Mg3NiPd2Ga3 (P-62m, no. 189) was studied in r²SCAN, where its ε2^inter(3 eV) equals 10 and its ε2^inter(5 eV) equals 5.5.

Within r2SCAN+rVV10, CsGdSiS4 (P212121, no. 19) is found to have a nearest-neighbour Si–S distance of 2.10 angstrom, a nearest-neighbour Gd–S distance of 2.79 angstrom and a nearest-neighbour Cs–S distance of 3.42 angstrom.

CaSn2Se4 (Cmcm, no. 63) was studied in r2SCAN+rVV10, where its 400–700 nm absorption cross section per volume of a sphere in water in the small-particle limit equals 7.3 μm²/μm³ and its 700–1350 nm absorption cross section per volume of a sphere in water in the small-particle limit equals 6.9 μm²/μm³.

Within r²SCAN, Ba2Ga2Al (C2/m) is found to have a bulk modulus B of 31 GPa.

Within r²SCAN, Ho3GaO6 (Cmc21, no. 36) is found to have a B/G ratio of 2.22, a longitudinal sound velocity of 5.50 km s⁻¹, a sound velocity vT (shear mode) of 2.92 km s⁻¹, a Debye sound velocity vD of 3.26 km s⁻¹, a Debye characteristic temperature of 413 K and a theoretical minimum κL of 1.1 W/m-K.

Within r²SCAN, LiMgAuSn (F-43m, no. 216) is found to have a formation energy of -0.4 eV per atom.

Within r2SCAN+rVV10 shifted to the HSE06 gap, C8H8N4O2S (Cc, no. 9) is found to have a direct absorption onset at α = 1 μm⁻¹ of 4.80 eV, a computed absorption onset energy minus bandgap of 0.05 eV, a direct absorption onset at α = 10 μm⁻¹ of 4.80 eV, a coefficient of direct absorption for 589 nm light of 0.00 per μm and a η_max of an ideal 0.5 μm thick solar cell (direct transitions only) of 0.0 %.

Within r2SCAN+rVV10, KGaSb4 (Pnma, no. 62) is found to have an effective hole mass parallel to a of 0.17 m₀, a b-axis hole effective mass of 0.69 m₀ and a mh* (∥ c) of 0.90 m₀.

CaMn4O6 (P21) was studied in r2SCAN+U, where its bulk modulus B equals 135 GPa.

Within r2SCAN+SOC, silicon diselenide (SiSe2) (P21/c, no. 14) is found to have a SOC-induced valence-band spin splitting of 0.00 meV, an α (VB spin splitting) of 0.00 eV Å, a spin-orbit-induced spin splitting in the conduction band of 0.00 meV and a linear spin-splitting coefficient of the conduction band of 0.00 eV Å.

Within r²SCAN, CrPd3Au2 (Cmmm, no. 65) is found to have a formation energy of -0.1 eV per atom.

Within HSE06, YAg5Se4 (Immm, no. 71) is found to have a computed band gap of 0.6 eV.

Within r2SCAN+rVV10, Sr3PbH2 (Cmcm, no. 63) is found to have an electron effective mass along the c axis of 0.12 m₀, an electron effective mass along the b axis of 0.53 m₀ and an a-axis electron effective mass of 0.57 m₀.

Within r²SCAN, Y6C2S (C2/m) is found to have a V/N of 24 Å³/atom.

Within r²SCAN, Sr2Zn4In3Sn (P-4m2) is found to have a DOS(EF) (with SOC) of 0.34 per eV per atom.

Within r2SCAN+rVV10, CdBiSb (P1) is found to have a CIELAB lightness L* of 89, an a* coordinate in CIELAB color space of 1, a b* value of 1 and a CIELAB chroma C* of 1.